[rev-vdW-DF2] clean nickel (111) surface, ordered monolayer of the carboxylic acid C12H24O3 (R-COOH → RCOO* + ½ H2, R = 11-hydroxyundecyl), 4.81 molecules/nm², 1 per cell (remark: this kind of calculation missed its lab check; such changes were mostly too negative): change in work function after coating (Δφ) = -2.23 eV
[rev-vdW-DF2] dissociation of adsorbed SiH2Cl2 into adsorbed SiHCl2 and adsorbed H on the Si-terminated (011) surface of IrSi (b < a < c setting) precovered with 5.1 F per nm², periodic surface cell of 1.57 square nanometres (remark: not checked against measurements; it may split as it lands): reaction energy E_rxn, non-interacting separate adsorbates = -1.34 eV
[r²SCAN molecular dynamics] pristine Mo(110), one impact of a neutral 50 eV Ar atom, impact at 55° to the surface normal on a slab at 0 K, incoming line at perpendicular distances of 1.26 and 1.00 Å from two uppermost Mo atoms, depth positive below the highest host atom and negative above (remark: one trajectory, not a mean): kinetic energy of the impinging particle at a simulation time of 26 fs = 47.79 eV, kinetic energy of the impinging particle at a simulation time of 30.4 fs = 42.96 eV, kinetic energy of the impinging particle at a simulation time of 40.1 fs = 34.95 eV, kinetic energy of the impinging particle at a simulation time of 45.5 fs = 22.02 eV, kinetic energy of the impinging particle at a simulation time of 51.7 fs = 27.10 eV, kinetic energy of the impinging particle at a simulation time of 68.1 fs = 30.13 eV
[rev-vdW-DF2] reaction H2* + Cl* → HCl* + H* on Si-terminated C54-TiSi2(111) precovered with 10.3 Cl per nm², periodic surface cell of 1.36 square nanometres (remark: not checked against measurements; the surface itself rearranges; the layer rearranges into a lower form than its reference; an adsorbed state may be short-lived; the layer has a lower arrangement that the search missed; may include a further rebuilding of the surface): reaction energy E_rxn, non-interacting separate adsorbates = 0.24 eV
[transition-state theory on r²SCAN+rVV10 with PBEsol's prefactor] isolated Ni adatom at the B-type step (triangular microfacet) on Hf(0001) (remark: this method missed its lab check on barriers; the program warned about an electronic state; the slab's magnetism may be an artefact): rate constant k(25 °C) per path for terrace hops = 3.3e+09 s⁻¹, rate constant k(100 °C) per path for terrace hops = 1.3e+10 s⁻¹, rate constant k(250 °C) per path for terrace hops = 6e+10 s⁻¹
[r²SCAN on HSE06 geometries] monoclinic HfO2 (P21/c, no. 14), Zr–Sc defect pair (ZrHf–ScHf), charge +1, spin 1, about C1 symmetry, nucleus: O with 1 Sc at 2.16 Å and 2 Hf at 2.16 to 2.23 Å, with the most spin: ¹⁷O quadrupole coupling constant = -12.4 MHz, Voronoi spin population of the atom = 0.706 electrons
[RPBE//r²SCAN+rVV10] α-cristobalite SiO2(101) surface with 4.9 NH2 groups per nm², etch step (*O)3SiF + HF(g) + HF(g) → (*O)2SiF2 + *OH + HF(g) (HF breaking the Si-O back bond, with a second HF as the proton's relay), lateral cell size: 1.63 nm² (remark: r2SCAN+rVV10 missed its lab check on barriers; the surface is metastable, as it has a lower form): intrinsic activation barrier (referenced to the adsorbed reactants) = 1.56 eV, ETS (relative to separated reactants) = 0.78 eV, ΔE‡_rev (adsorbed products → TS) = 0.32 eV
[ωB97M-V/SMD//B3LYP-D4 with no outer waters] [AsO(PO4)(OH)]3− in water, trigonal pyramidal, singlet, ligand bound by 1 phosphoryl O; ligand, in any protonation state: phosphate: Wiberg bond order from As to the ligand's phosphoryl O = 0.62, WBI(As–O_oxo) = 1.15, As-OH bond order (Wiberg) = 0.70